DFT results

OV6 [P-31m] / PET-OMat-S (machine-learned potential) / volume 15.8 Å³/atom
IrRu7 [Fm-3m] / DFT-r2SCAN / volume 13.7 Å³/atom